Simulation summary

HSE06 hybrid DFT predicts that Li on Si's site in diamond cubic Si [Fd-3m] (with the pure elements as reservoirs) (remark: not checked against measurements) has a formation energy ΔEf with the Fermi level at the center of the bandgap of 3.40 eV, a favoured charge state with the Fermi energy at the middle of the band gap of 0.00 e, an energy of formation for net charge +1 with the electron chemical potential at the VBM of 3.21 eV, an energy of formation for net charge 0 with the electron chemical potential at the VBM of 3.40 eV, an energy of formation for net charge -1 with the electron chemical potential at the VBM of 3.98 eV and an energy of formation for net charge -2 with the electron chemical potential at the VBM of 5.04 eV.